Calculated properties

Formula, Case, Method, Remark, Transition level below conduction band (+1/-1) [eV]
F occupying the oxygen site in a-InGaZnO₄, "O site with d(O–Ga) = 1.82 Å and d(O–In) = 2.10, 2.11 Å in the defect-free cell", HSE06 (relaxed in HSE06), a learned potential made the glass; not checked against measurements; one site in one model; includes a lasting rearrangement of the glass, -0.82